Simulation summary

When the (001) surface plane of Ga2Cu2Te3Se (space group No. 5) (Cu-terminated, with Te beneath, from the bulk band edges) is calculated with DFT-HSE06, the CBM depth below vacuum is 3.83 eV. When a randomly mixed alloy of In0.5Mn0.5Pd3 (space group No. 139) is calculated with DFT-r2SCAN, the enthalpy of mixing is 9.6 meV atom⁻¹, the regular-solution interaction parameter is 0.153 eV per shared site, the net magnetic spin moment μ_spin is 0.00 μ_B/atom, the D_calc is 10.87 g/cm3 and the V/V_Vegard − 1 is 0.2 %. We ran DFT-r2SCAN on the (210) surface plane of FeB-type PtNd (Pt-terminated, with Nd beneath) and found that its azimuthally averaged tensile surface stress is 1.2 N/m. When Ta vacancy in HoTaO4 (space group C2/c) is calculated with DFT-HSE06 (remark: 4f levels left out), the acceptor level (0/1−) above Ev is 2.14 eV, the acceptor level (0/1−) below Ec is 3.58 eV, the double acceptor level (1−/2−) above Ev is 2.52 eV and the double acceptor level (1−/2−) below Ec is 3.20 eV. We ran r2SCAN+rVV10 with HSE06 band edges on the Va_Cd defect in Sn2CdMgAs4 (space group No. 82) (in the growth that favours it most) (remark: further charges may be stable) and found that its formation energy (EF = Eg/2) is 1.94 eV. When TaSe5 (space group No. 63) is calculated with r2SCAN+rVV10, the bulk layer spacing d is 6.74 Å and the distance of closest approach between atoms of different layers is 3.82 Å. We ran DFT-r2SCAN on the (111) surface plane of Al10Mn (space group No. 227) (terminated by 3 Al, with MnAl3 beneath and, on the other side, terminated by 3 Al, with 3 Al and 6 Al beneath) and found that its mean surface excess energy per unit area is 0.90 J/m² and its average isotropic surface stress (positive = tensile) is 2.3 N/m. When the (01-12) surface plane of RhGaO3 (space group No. 148) (terminated by 2 O, with Ga beneath) is calculated with DFT-r2SCAN, the outward displacement of the outermost O atoms relative to the slab centre is -0.04 Å. We ran r2SCAN with HSE06 band edges on the La_i defect in Cu3La3Sb4 (space group No. 220) (in the growth that favours it most) (remark: further charges may be stable) and found that its E_f(q = +4, EF = E_VBM) is 5.10 eV, its E_f(q = +3, EF = E_VBM) is 5.40 eV and its E_f(q = +2, EF = E_VBM) is 5.86 eV. We ran DFT-r2SCAN on the (001) surface of BiInO3 (space group Pnma) (ending in 2 O over O) and found that its azimuthally averaged tensile surface stress is 0.2 N/m. We ran DFT-r2SCAN on the (10-10) surface plane of Zn4CdS5 (space group No. 156) (Cd2Zn3S5-terminated, with Zn5S5 beneath, from the bulk band edges) and found that its ionisation energy is 5.84 eV. We ran r2SCAN+U on a random alloy of Sr3V0.25Ti1.75O7 (space group I4/mmm) and found that its enthalpy of mixing is -1.6 meV atom⁻¹, its regular-solution interaction parameter is -0.090 eV per shared site, its net magnetic spin moment μ_spin is 0.00 μ_B/atom, its D_calc is 5.06 g/cm3 and its V/V_Vegard − 1 is 0.0 %. When the (110) surface plane of double perovskite barium gadolinium niobate (space group No. 87) (O-terminated, with 2 Ba beneath, from the bulk band edges) is calculated with DFT-HSE06, the ionisation energy is 4.85 eV. When the O_i defect in WCu2O4 (space group No. 2) is calculated with r2SCAN with HSE06 band edges (remark: further charges may be stable), the zero-phonon line energy E_ZPL for capture of a hole by the defect with charge -2 is 1.50 eV, the Franck-Condon shift dFC for capture of a hole by a center of charge -2 is 0.36 eV, the emission peak energy for radiative hole capture in charge state -2 is 1.14 eV and the emission bandwidth at 300 K for hole capture by a center of charge -2 is 0.33 eV. When a randomly mixed alloy of V3Se3Te (space group No. 12) is calculated with DFT-r2SCAN, the formation energy per atom is -0.91 eV atom⁻¹. We ran r2SCAN+rVV10 with HSE06 band edges on the Fe_Ga defect in AlGaSb2 (space group No. 122) (in the growth that favours it most) and found that its formation energy (EF = Eg/2) is 1.16 eV.